Computed values

Sb₂O₂Se (I4/mmm) was studied in MS0, where its cell volume per atom equals 16.8 Å³ per atom.